Calculated properties

TiNbC2 in P4/mmm, +1.5% biaxial strain in the (001) plane; optB88-vdW; density of electronic states g(E) within roughly 0.2 eV on either side of the Fermi level 0.334 states/eV per atom; mean Fermi velocity ⟨v_F⟩ 6.237 10⁵ m/s